Simulation summary

Compound; Space group; Case; Functional; Remark; Result
Zr₃RuRh₂; P4/mmm, no. 123; point defect Pd_Ru, 1 in every 4 substituted; DFT (LDA); doubtful: it includes the strain energy of another functional's geometry; substitution energy 0.20 eV
Ti₈N₄O; P4̄m2, no. 115; -; PBEsol+DMFT; -; "max. long-lived d moment (PM state) 0.158 Bohr magnetons; largest equal-time local magnetic moment of any d shell 1.587 Bohr magnetons"
CoPd; P-3m1; (10-10) surface, 4.6 Å film; DFT-r2SCAN; -; "nearest-neighbor distance averaged over all atoms 2.440 Å; film thickness (nucleus to nucleus) 3.908 Å; minimum nearest-neighbour distance 2.341 Å"
PtAu₇; Fm3̄m, no. 225; point defect V_Au[0] (next to 12 Au), 32-atom cell, Pt-rich growth conditions; DFT-PBEsol; -; formation energy E_f 0.59 eV
weberite calcium pyroantimonate; -; point defect P_O (2-fold site), 1 in every 28 substituted; DFT-HSE06; -; "unit-cell edge length a 7.431 Å; b lattice parameter 10.32 Å; lattice parameter c 7.496 Å; average bond length at the dopant site (2 nearest neighbors) 2.376 Å; per-atom volume change ΔV/V_0 3.019 %"
Fr₂TaOCl₅; I4mm, no. 107; -; DFT-HSE06; -; ΔH_f -2.00 eV/atom
Nb₄NiPt₃; Fmm2, no. 42; -; DFT-PBEsol; -; ΔH_f -0.53 eV/atom
Y₂GaTe; R3̄m, no. 166; point defect Lu_Y, 1 in every 14 substituted; DFT-PBEsol; -; DOS near E_F (about ±0.4 eV) 0.451 states/eV per atom
Sc₆GeAs₂Te₃; P1̄, no. 2; point defect V_Sc[0] (next to 3 As and 3 Te), simulation box of 36 atoms; DFT-HSE06; -; DOS near E_F (about ±0.4 eV) 0.231 states/eV per atom
Sc₂ZrO(100); Cmmm, no. 65; film 7.2 angstroms in thickness; DFT-HSE06; doubtful: it includes the strain energy of another functional's geometry; surface energy γ 1.25 J m⁻²
RbSb(001); P2₁2₁2₁, no. 19; film 6.4 angstroms in thickness; sX-LDA; -; electron affinity 1.51 eV
Pt₅S₄; P2₁/c, no. 14; -; PET-MAD-S 1.6 (machine-learned potential); -; volume per atom 16.9 A^3/atom
Zn₃Ga₂Ge₃N₈; P4̄, no. 81; point defect V_Ge[0] (site 2 of 2), 32-atom simulation cell, with respect to the elemental phases; DFT-PBEsol; doubtful; formation energy E_f 7.78 eV
Sn₂Ge₅Se₂Te₅; Cm, no. 8; point defect Sn_Ge[0] (site 4 of 5), 42-atom simulation cell, with respect to the elemental phases; rev-vdW-DF2; doubtful: it includes the strain energy of another functional's geometry; formation energy E_f -0.28 eV
Mg₁₃Ag₂; P1̄, no. 2; -; mBEEF; -; DOS near E_F (about ±0.4 eV) 0.334 states/eV per atom
IrSn; P-3m1; Sb substituting for Ir, 1 in 18; r2SCAN+SOC; -; DOS near E_F (about ±0.4 eV) 0.454 states/eV per atom
Cu₄Zn₂Si₂TeSe₇; P1, no. 1; -; sX-LDA; -; theoretical electronic band gap 1.34 eV
PdNb₂S₆; C2/m, no. 12; point defect Cl_S (site 1 of 3), 1 in every 18 substituted; rVV10; -; DOS near E_F (about ±0.4 eV) 0.205 states/eV per atom
K₂NaInAs₂; C2/c, no. 15; point defect Ge_As, 1 in every 8 substituted; DFT (LDA); doubtful: it includes the strain energy of another functional's geometry; substitution energy 1.57 eV
manganese disulphide (MnS₂); Pm, no. 6; point defect Hᵢ[0], simulation box of 24 atoms; rVV10; -; maximum change in position of a host atom 0.435 Å
CsHgAlF6; P312; neutral Cs interstitial, 27-atom cell, from the pure elements; r2SCAN+D3(BJ)-ATM; -; formation energy E_f -2.31 eV
Fe₅Co₃PtNi; P4mm, no. 99; -; DFT-PBEsol; -; ΔH_f -0.02 eV/atom
RuPdAs; F4̄3m, no. 216; -; DFT-PBEsol; -; "DOS near E_F (about ±0.2 eV) 0.446 states/eV per atom; average electron speed at the Fermi level 6.448 10⁵ m/s; arithmetic mean of the Voigt and Reuss shear moduli 77.89 GPa; Young's modulus (Voigt–Reuss–Hill average) 207.1 GPa; second-order elastic constant C11 346.3 GPa; second-order elastic constant C12 129.8 GPa"
Sr₄SiGeO₈; Cmmm, no. 65; -; AM05; doubtful; reciprocal of the direction-averaged inverse hole effective mass 1.376 m₀
CaCuPtGe₂(100); I4̄m2, no. 119; film 6.3 angstroms in thickness; r2SCAN+SOC; -; electron work function 3.98 eV
Ta₇VC₈; P1̄, no. 2; point defect v_C[0] (site 1 of 4), 32-atom simulation cell, with respect to the elemental phases; DFT-PBEsol; -; formation energy E_f 0.60 eV
Ca₂AgCu₃P₄; P4̄m2, no. 115; point defect Sb_P (site 3 of 3), dopant: Sb, 25%; PBEsol+D3(BJ); doubtful; refractive index at 589 nm 3.172
WSnS4; Cm; sheet, 3 layers; rMS-RPBEl; -; DOS near E_F (about ±0.2 eV) 0.285 states/eV per atom
Ti4VGa5; P4/mmm; (110) surface, 7.7 Å film; SG4; doubtful: it includes the strain energy of another functional's geometry; surface energy γ 1.74 J m⁻²
Co₂AlSi₂; P3̄m1, no. 164; point defect Ti_Al, 1 in every 6 substituted; DFT-HSE06; -; substitution energy -0.02 eV
Mg4PdAu2; -; (0001) film, about 15 Å thick (on the ordered crystal's own axes), with Cd for the outermost Mg; DFT-r2SCAN; -; electron work function 3.99 eV
silicon(IV) oxide (SiO₂); Ibam, no. 72; point defect Ir_Si (site 1 of 2), 1 in every 12 substituted; DFT-r2SCAN; -; theoretical energy separation between the highest filled and lowest empty states 1.034 eV